First-principles data

MgFeV(P₂O₇)₂ (P1) / r2SCAN+U / atomic volume 11.9 Å³/atom
NdCuSn (P6₃mc) / DFT (r2SCAN) / atomic volume 23.2 Å³/atom